Calculated properties

According to HSE06 hybrid DFT, a vacancy of Ge in zinc-blende SiGe (F-43m) (an ordered alloy, charge -1, spin 1/2, about Cs symmetry, nucleus: Si with 3 Ge at 2.42 to 2.47 Å, 3.33 Å from the atom with the most spin) (remark: a lower, rearranged state exists; the state is in doubt; the ground state is unsure; the isotropic part lacks core polarization) has a Fermi-contact hyperfine coupling a for silicon-29 of -363 MHz and an A_dip(²⁹Si) (A∥ = A_iso + 2A_dip) of -18.6 MHz. At the rev-vdW-DF2 level, the band of the bend of OH bonded to two Hf (the 4th highest in wavenumber of 4 such; one mode per cell) at the reacting site after the step O-H* + Hf(OMe)4 → O-Hf(OMe)3* + MeOH on hydroxylated monoclinic HfO2(-111), with 2.3 terminal OH and 2.3 bridging OH per nm² (1.3 nm² cell) (remark: not checked against measurements; the product may have lower forms) shows a per-cell infrared absorption intensity for light polarized normal to the surface of 40 km/mol. According to HSE06-D3(BJ)//r2SCAN+rVV10 with a ωB97M-V cluster correction, the reaction SiH2* → Si* + H2(g) (elimination from an adsorbed fragment; the group's H leaves with one of its own H atoms) bridging the two atoms of one dimer (Si and Si) on otherwise H-covered Si(001) with a (2×1) reconstruction (periodic surface cell, 2.36 nm²) (remark: not checked against measurements; a higher saddle may lie on the way) has a ΔE‡ of 2.03 eV and an activation energy of the reverse reaction starting from an intermediate of 1.47 eV. According to RPBE//r2SCAN+rVV10, the ligand transfer F* + CCl4 → Cl* + CFCl3, which hands Cl to a top Zn atom (originally bonded to 4 F and 1 O) on fluorinated wurtzite ZnO(10-10) with 11.9 F/nm² (1.34 nm^2 surface supercell) (remark: not checked against measurements; the surface is metastable, as it has a lower form) has an adsorption energy of the reactant in the initial state, negative when bound of 0.45 eV, an energy of reaction from the isolated reactants to the adsorbed products, without desorption of 0.92 eV and an E_rxn for the most stable form of the surface found, isolated reactants to isolated products of -0.59 eV. At the PBE0-D3(BJ)/SMD//B3LYP-D4 with 12 explicit outer waters level, the aqueous half-reaction [Ru(NH3)(H2O)5]³⁺ + e⁻ ⇌ [Ru(NH3)(H2O)5]²⁺ (remark: the method's mean absolute error on like measurements is 0.19 V) shows an E° vs SHE of 0.09 V. At the ωB97M-V//ωB97X-D3(BJ) level, bond cleavage in gaseous POBr3⁻ yielding POBr2⁻ and a neutral Br atom (remark: not checked against measurements) shows a ΔE of dissociation at 0 K of 1.18 eV. At the GGA-PBEsol level, Gd,Nb-codoped polar orthorhombic HfO2 (Pca2₁) with 12.5% Gd and 12.5% Nb on the cation sites (zero stress, single Hf24Gd4Nb4O64 SQS, single domain, axis 1 ∥ long axis, axis 3 ∥ P (fluorite reference)) (remark: not checked against measurements) shows a C11 of 334 GPa, a C22 of 368 GPa, a C33 of 349 GPa, a C23 of 123 GPa, a C13 of 102 GPa and a C12 of 133 GPa. At the optB88-vdW//r2SCAN+rVV10 level, the reaction SiMe3(NEt2) → C7H18NSi* + H* (by C-H scission; SiMe3(NEt2) = (diethylamino)trimethylsilane) on clean ruthenium (0001) surface (simulation cell cross-section 1.01 nm²) (remark: r2SCAN+rVV10 missed its lab check on barriers) shows an activation energy from the adsorbed state of 0.56 eV and an apparent barrier (transition state vs. separated reactants) of -0.49 eV. According to transition-state theory with Eckart tunneling on r2SCAN-D4//ωB97X-D3(BJ), the gas-phase protolysis SiH3N(CH3)2 + HI → SiH2IN(CH3)2 + H2 (remark: the same calculation in ωB97M-V missed its lab check on rates) has a log10 k at 100 °C (high-pressure limit, k in cm³ molecule⁻¹ s⁻¹) of -26.0, a log10 k at 200 °C (high-pressure limit, k in cm³ molecule⁻¹ s⁻¹) of -23.4, a log10 k at 300 °C (high-pressure limit, k in cm³ molecule⁻¹ s⁻¹) of -21.6 and a log10 k at 400 °C (high-pressure limit, k in cm³ molecule⁻¹ s⁻¹) of -20.3. At the transition-state theory on optB88-vdW//r2SCAN+rVV10 level, the reaction [C4H9O3P]H* + HfCl4 → [C4H9O3P]HfCl3* + HCl at a full inhibitor layer of butylphosphonic acid (bound by BuPO3H2 + OH* → PC4H10O3* + H2O; 4.7 per nm²), less one molecule per cell, on amorphous Ta2O5 with 4.7 OH per nm² (1.27 nm² cell, gas at 10 Pa) (remark: not checked against measurements; a chelated product may be lower; from a constrained structure, not a true saddle; one patch of a glass that a learned potential made; the products lie above the transition state; the reference layer relaxed to a lower form; the slab has a lower form; with estimated vibrations) shows a log10 of the net rate per site in s⁻¹ at 150 °C, ignoring competing reactions of 2.1, a log10 of the net rate per site in s⁻¹ at 250 °C, ignoring competing reactions of 4.0 and a log10 of the net rate per site in s⁻¹ at 350 °C, ignoring competing reactions of 4.1. According to scalar-relativistic r2SCAN, the Ne + Ag system (two neutral atoms in free space) (lowest electronic state found, unrestricted calculation) has a net number of unpaired spins at a separation of 1.8 Å of 1, a net number of unpaired spins at a separation of 2 Å of 1, a net number of unpaired spins at a separation of 2.2 Å of 1, a net number of unpaired spins at a separation of 2.4 Å of 1, a net number of unpaired spins at a separation of 2.6 Å of 1 and a net number of unpaired spins at a separation of 2.8 Å of 1. At the r2SCAN meta-GGA level, one O atom captured by the W monovacancy in WC (P-6m2) (O adjacent to 5 W and 1 C, with off-site displacement of host C) (remark: not checked against measurements) shows an interstitial O–vacancy binding energy without zero-point correction (positive = attractive) of 4.29 eV and a vacancy trapping energy of interstitial oxygen with zero-point correction (positive when trapping is favorable) of 4.34 eV. According to harmonic transition-state theory on rev-vdW-DF2, the reaction Ti(N(CH3)2)2* → Ti(CH3NCH2)(N(CH3)2)* + H* on Al-terminated Al3Ti(110) (remark: this method missed its lab check on barriers; the program warned about an electronic state; the barrier may be too low, as DFT didn't follow the whole path) has a common logarithm of the rate constant of the back reaction in s⁻¹ per site, at 300 °C and unit coverages of 10.5. At the r2SCAN meta-GGA level, polar orthorhombic (Pca21) ZrO2 with Nb on 6.25% of the cation sites and N on 3.12% of the anion sites (stress-free, Zr30Nb2O62N2 SQS supercell, one configuration) (remark: not checked against measurements) shows an average high-frequency dielectric constant ε∞ of 5.24. According to r2SCAN+rVV10, polar Pca2₁ Hf0.5Zr0.5O2 containing Sc on 6.25% of cation sites together with compensating O-site vacancies on 1.56% of O sites ((111)-oriented film at -2% epitaxial strain, biaxial, one Hf15Zr15Sc2O63 special quasirandom structure, uniform switching in which polar layers become spacers and vice versa) has a mean anion–cation relative displacement of 0.576 angstrom and a path-averaged effective charge of an anion of -1.97 e. At the optB88-vdW//rev-vdW-DF2 level, brookite TiO2 (Pbca) (remark: not checked against measurements) shows a harmonic formation enthalpy at 298 K relative to solid Ti and gaseous O2 at 1 bar of -3.296 eV/atom. At the PBE0-D3(BJ)//ωB97X-D3(BJ) level, the gas-phase dissociation AlH2Ph → AlHPh + H (remark: not checked against measurements) shows a dissociation energy at 0 K of 3.42 eV. According to optB88-vdW//rev-vdW-DF2, adsorbed WBr5 on Si-terminated tetragonal WSi2(112) (remark: the same calculation in rev-vdW-DF2 missed its lab check) has a chemisorption or physisorption energy (negative if bound) of -3.39 eV and a formation energy with W(s), HBr(g) and H2(g) as reference states of -4.69 eV. According to transition-state theory with Eckart tunneling on r2SCAN-D4//ωB97X-D3(BJ), the bimolecular gas-phase exchange HfCl4 + Al(C2H5)3 → Hf(C2H5)Cl3 + Al(C2H5)2Cl (remark: not checked against measurements; a lower saddle may exist; overstated, as the saddle lies below the reactants) has a log10 k at 100 °C (high-pressure limit, k in cm³ molecule⁻¹ s⁻¹) of -14.2, a log10 k at 200 °C (high-pressure limit, k in cm³ molecule⁻¹ s⁻¹) of -14.5, a log10 k at 300 °C (high-pressure limit, k in cm³ molecule⁻¹ s⁻¹) of -14.6 and a log10 k at 400 °C (high-pressure limit, k in cm³ molecule⁻¹ s⁻¹) of -14.6. According to binary-encounter-Bethe (BEB) theory on Hartree-Fock orbitals with an ωB97M-V threshold, gaseous W(NtBu)2(NMe2)2 (name: bis(tert-butylimido)bis(dimethylamido)tungsten (BTBMW)) (remark: not checked against measurements; Hartree-Fock's electronic state may differ from DFT's) has a maximum total ionisation cross section by electron impact of 44.8 Å² and an E(σ_max) for electron-impact ionization of 76 eV. According to transition-state theory on RPBE, an isolated Co adatom at the A step of stepped Ni(111) (square microfacet) (remark: the same calculation in r2SCAN+rVV10 missed its lab check on barriers; only a scale, as the barrier is under 3 kT) has a hop frequency per pathway on the terrace at 100 °C of 1.3e+11 s⁻¹, a hop frequency per pathway on the terrace at 250 °C of 3e+11 s⁻¹ and a hop frequency per pathway on the terrace at 400 °C of 4.7e+11 s⁻¹. At the ωB97X-D3(BJ) level, gaseous MoCl(OEt) (name: chloro(ethoxo)molybdenum) shows a Mo–Cl separation of 2.293 angstrom, a Mo–O separation of 1.879 angstrom and a Cl–Mo–O angle of 135 degrees. According to ωB97M-V//r2SCAN+rVV10, the reaction O-H* + AlBr3 → O-AlBr2* + HBr (first ligand exchange) on hydroxylated α-Al2O3(0001), with 15.3 bridging OH per nm² (1.37 nm² cell) (remark: not checked against measurements) has a ΔE_ads before reaction (negative if bound) of -3.00 eV, a reaction energy with both reactants and products at infinite separation of -1.63 eV, a ΔE_rxn from the separated reactants to the separated products, at the most favourable site found of -1.71 eV, an energy of reaction from isolated reactants to adsorbed products, before any product desorbs of -2.12 eV and a desorption energy E_des (gaseous product) of 0.48 eV. At the RPBE-D3//r2SCAN+rVV10 level, DMAC on H-capped Ge(111) (one H per top Ge) (adsorbed without dissociation, 0.80/nm²) (remark: not checked against measurements) shows an E(adsorbate/surface) − E(surface) − ½E([AlMe2Cl]2) of 0.06 eV. At the GGA-PBEsol level, the band of the antisymmetric deformation of CH3 bonded to N (the higher in wavenumber of 2 such; 2 modes per cell) at the reacting site after the step SiMe3(NMe2) → SiMe3* + NMe2* on bare AlN(10-10) (supercell cross-section 0.9 nm²) (remark: not checked against measurements; the product may have lower forms; rough, from few k-points) shows an infrared intensity per cell, sum of the two in-plane polarizations of 5.5 km/mol. According to transition-state theory on rev-vdW-DF2//r2SCAN+rVV10, the etch step *In + *OH + HF(g) → *In-F + H2O(g) (HF turning OH into H2O, with its F going to In; once the site has reacted with 1 HF) on amorphous InGaZnO4 with an unpassivated surface (1.16 nm^2 surface supercell) (remark: not checked against measurements; one patch of a glass that a learned potential made; the products lie above the transition state) has a log10 of the reaction rate per free site (s⁻¹) from the gas at 1 Torr and 250 °C of 4.0, a log10 of the reaction rate per free site (s⁻¹) from the gas at 1 Torr and 600 °C of 3.3, a log10 of the rate coefficient in s⁻¹ for crossing the activation barrier from the adsorbed state, 25 °C of 8.9, a log10 of the rate coefficient in s⁻¹ for crossing the activation barrier from the adsorbed state, 250 °C of 10.1 and a log10 of the rate coefficient in s⁻¹ for crossing the activation barrier from the adsorbed state, 600 °C of 10.7. According to transition-state theory with Eckart tunneling on ωB97M-V//ωB97X-D3(BJ), the gas-phase oxidative addition Ir(EtCp) + CH3OH → IrH(CH3O)(EtCp) (remark: this method missed its lab check on rates; needs a change of spin, so may be far slower; overstated, as the saddle lies below the reactants; may be far slower at low pressure; strong spin-orbit coupling is left out) has a common logarithm of the limiting high-pressure second-order rate constant in cm³/(molecule·s) at 100 °C via the singlet pathway of -9.4, a common logarithm of the limiting high-pressure second-order rate constant in cm³/(molecule·s) at 200 °C via the singlet pathway of -9.5, a common logarithm of the limiting high-pressure second-order rate constant in cm³/(molecule·s) at 300 °C via the singlet pathway of -10.1 and a common logarithm of the limiting high-pressure second-order rate constant in cm³/(molecule·s) at 400 °C via the singlet pathway of -10.8. According to rev-vdW-DF2, the reaction cyclo[CCCHCHCHCH]* → CCHCHCHCHC* on Si-terminated TiSi(210) (axes b < c < a) (remark: this method missed its lab check) has a reaction barrier measured from the adsorbed reactant of 1.04 eV. At the r2SCAN meta-GGA level, polar Pca2₁ ZrO2 containing Sm on 18.8% of cation sites together with compensating O-site vacancies on 4.69% of O sites (stress-free, Zr26Sm6O61 SQS supercell, one configuration) (remark: not checked against measurements; the polar phase is strongly distorted) shows an a lattice parameter of 5.289 angstrom, a b lattice parameter of 5.170 angstrom and a lattice parameter c of 5.198 angstrom. At the r2SCAN+rVV10 level, AlN (wurtzite), La content 33.3% of cation sites ((0001)-oriented film at -1% biaxial strain, single Al32La16N48 special quasirandom structure) shows an effective coordination number of aluminum of 3.9, an average first-shell bond length of Al of 1.924 angstrom, an effective coordination number of lanthanum of 4.0, an average first-shell bond length of La of 2.366 angstrom, an effective coordination number of nitrogen of 3.0 and an average first-shell bond length of N of 1.948 angstrom. According to TASK, H interstitial close to the Si(110)/SiO2 interface (d = 2.2 Å into Si from interface 1, 2-fold Si coordination for q = +1, 1-fold for q = -1) (remark: one site in one model; shallow levels aren't counted) has a most stable defect charge state with the Fermi energy at the top of the silicon valence band of 1 e and an equilibrium charge state at EF = EC in Si of -1 e. According to LC-ωPBE-D3(BJ)/SMD//B3LYP-D4, aqueous-phase oxidation of the germanium–hydrogen bond of Ge(GeH3)2(OH)-H, a cluster representing germanium, by peroxyacetic acid (single-step oxidation in 1 M etchant, 3 extra water molecules treated explicitly) (remark: this method missed its lab check; B3LYP-D4 and ωB97M-V disagree, so the saddle may be misplaced; ωB97M-V's barriers for Ge and SiGe are far above those from measured etch rates) has a largest free energy barrier at 25 °C measured from the reactants or any preceding minimum of 133.0 kJ mol⁻¹ and a log10 of the Eyring rate constant per bond (s⁻¹) at 25 °C and 1 M etchant of -10.5.